cesium protactinium fluoride (CsPaF6) (R-3) / r2SCAN / formation energy from the elements -3.87 eV atom⁻¹